[DFT-PBEsol] LiScTi2O6 (lithium scandium titanium oxide) (Pmc21), Li-site Zn, 1 of 4 replaced: energy of substitution = 2.80 eV
[DFT-PBEsol] intermetallic Ba6Zn2HgIn3 (Immm): near-Fermi-level density of states (DOS, window half-width ≈ 0.4 eV) = 0.721 states/eV per atom, Hill shear modulus = 16.33 GPa, VRH-averaged elastic modulus E = 40.53 GPa, maximum zone-centre vibrational frequency of the computational cell = 97.20 cm⁻¹, enthalpy of mixing ΔH_mix from the Fm-3m end members Ba2ZnIn and Ba2HgIn = 0.083 meV atom⁻¹, Poisson's ratio (Voigt–Reuss–Hill average) = 0.241
[PET-OMat-S (machine-learned potential)] CaAu2SiGe (Fmm2): atomic volume = 20.3 Å³ per atom
[DFT-r2SCAN] intermetallic V7Rh (Im-3m), neutral vanadium on the Rh site, Rh-rich case, periodic cell with 32 atoms: defect formation energy = 1.52 eV
[WC] RhBiS (rhodium bismuth sulfide) (P213): E_onset (α = 10 μm⁻¹) = 1.021 eV, reflectivity R(λ = 589 nm) = 50.04 %, index of refraction at 589 nm = 3.875, Im(ñ) at 589 nm = 2.694, index of refraction at 193 nm = 1.603, Im(ñ) at 193 nm = 1.738
[DFT-r2SCAN] Rh3In3Ga (R-3m), Ag substituting for In, 8.33% Ag: near-Fermi-level density of states (DOS, window half-width ≈ 0.4 eV) = 0.458 states/eV per atom
[DFT-HSE06] Cu2AgSn3Sb3 (copper silver tin antimonide) (R3) (remark: doubtful: it includes the strain energy of another functional's geometry): enthalpy of mixing ΔH_mix from the P3m1 end members CuSnSb and AgSnSb = 12.28 meV atom⁻¹
[MS-B86bl] Sc6P2As3Sb (C2/m), Sn substituting for P, 1 in 6: near-Fermi-level density of states (DOS, window half-width ≈ 0.4 eV) = 0.214 states/eV per atom
[AM05] intermetallic Sc4PdIn3 (P4/mmm), Sc-site W (12-fold site), 25% W-doped: near-Fermi-level density of states (DOS, window half-width ≈ 0.4 eV) = 1.021 states/eV per atom
[DFT-HSE06] InGa2Al3As6 (indium gallium aluminum arsenide) (R3), As-site C (site 3 of 4), 1 of 24 replaced: calculated widest band gap in the vicinity of the Fermi level = 1.625 eV, calculated energy gap between occupied and unoccupied states = 0.000 eV
[DFT-r2SCAN] Ba3Ru2O7 (I4/mmm), neutral Ba vacancy (12-fold site), 24-atom cell (remark: doubtful): total spin moment ms of the cell = 9.99 μB
[DFT-PBEsol] CaAlAsO (P63mc): mh* (harmonic average over directions) = 0.324 m_e
[DFT-r2SCAN] Ti4O5 (titanium oxide) (I4/m), Ti-site Cd, 1 of 16 replaced: energy of substitution = 4.16 eV
[DFT-PBEsol] NaCoF3 (sodium cobalt fluoride) (Pnma), (100) facet, film 11.2 angstroms in thickness (remark: not the ground state): maximum local spin moment = 2.606 μB
[SevenNet-l3i5 (machine-learned potential)] double perovskite Ca2OsInO6, neutral interstitial F atom, 40-atom host supercell, chemical potentials taken from the elemental phases (remark: not the ground state): defect formation energy = -1.09 eV
[DFT-r2SCAN] intermetallic NbIr4Al5(110) (P4/mmm), film 4.2 angstroms in thickness: ⟨dNN⟩ = 2.555 Å, slab thickness between the outermost nuclei = 2.132 Å, minimum distance between any two atoms = 2.500 Å
[DFT-HSE06] Y5CuTe4 (yttrium copper telluride) (I4/m), (110) facet, film 20.1 angstroms in thickness: calculated Eg = 0.00 eV
[WC] intermetallic Zr2AuAl2 (P4/mbm): calculated Eg = 0.00 eV
[HLE17] In2PAs (Pmc21), (010) surface, 7.3 Å film: calculated minimum direct band gap = 1.277 eV
[DFT (LDA)] intermetallic Pd8AuSn2 (C2/m): near-Fermi-level density of states (DOS, window half-width ≈ 0.4 eV) = 0.489 states/eV per atom
[DFT-PBEsol] CrB, (100) film, about 9 Å thick: near-Fermi-level density of states (DOS, window half-width ≈ 0.2 eV) = 0.800 states/eV per atom
[DFT-r2SCAN] La3Pd4 (R-3): near-Fermi-level density of states (DOS, window half-width ≈ 0.4 eV) = 0.580 states/eV per atom
[DFT-r2SCAN] intermetallic Mg2HfPt3(10-10) (P-3m1), film 7.9 angstroms in thickness: near-Fermi-level density of states (DOS, window half-width ≈ 0.2 eV) = 0.419 states/eV per atom
[DFT-HSE06] Sr2Zn2P3 (strontium zinc phosphide) (P-1): calculated widest band gap in the vicinity of the Fermi level = 0.862 eV, calculated energy gap between occupied and unoccupied states = 0.862 eV
[SevenNet-l3i5 (machine-learned potential)] FeGa2Al6 (P-62m), (10-10) surface, 18.2 Å film: surface formation energy = 0.61 J/m²
[DFT-PBEsol] intermetallic Hf3TaMn4(110) (P4/mmm), film 10.9 angstroms in thickness: ⟨dNN⟩ = 2.607 Å, slab thickness between the outermost nuclei = 9.001 Å, minimum distance between any two atoms = 2.514 Å
[DFT-HSE06] Ag2Sn3Se8 (silver tin selenide) (C2/m): calculated energy gap between occupied and unoccupied states = 0.000 eV
[r2SCAN+SOC] Ta4Nb2C3 (tantalum niobium carbide) (P3m1), C-site P (site 1 of 3), 1 of 12 replaced: near-Fermi-level density of states (DOS, window half-width ≈ 0.4 eV) = 0.314 states/eV per atom
[DFT (LDA)] Ti4Ir3 (P-1), neutral Ir vacancy (site 2 of 3), 28-atom cell, Ti-rich (remark: doubtful: it includes the strain energy of another functional's geometry): defect formation energy = 0.92 eV
[DFT (LDA)] Al3InGa6P10 (aluminum indium gallium phosphide) (P1): calculated Eg = 1.49 eV
[DFT-HSE06] Ti3Te (titanium telluride) (Pm-3m): calculated Eg = 0.00 eV
[HSE12s] intermetallic Sr3Ir2Ga4(010) (C2/m), film 6.7 angstroms in thickness: electron work function = 3.15 eV